Q: What does r²SCAN+U give for LiFeP2O7 (P21)?
A: The one-dimensional rms displacement of Li atoms at 0 K is 0.087 Å, the one-dimensional rms displacement of Fe atoms at 0 K is 0.040 Å, the one-dimensional rms displacement of P atoms at 0 K is 0.040 Å and the one-dimensional rms displacement of O atoms at 0 K is 0.058 Å.

Task: estimate the r²SCAN+rVV10 result for GeSbP (Pm).
Answer: one-dimensional rms displacement of Ge atoms at 0 K 0.043 Å, one-dimensional rms displacement of Sb atoms at 0 K 0.044 Å and one-dimensional rms displacement of P atoms at 0 K 0.051 Å